HSE06 gives the (100) surface of rutile MgF2 (P42/mnm) (13.9 Å film) an electron affinity (EA) of 2.37 eV.
HSEsol gives monoclinic WPt2Ni2 (#12) a DOS near EF (about ±0.2 eV) of 0.481 states/eV per atom.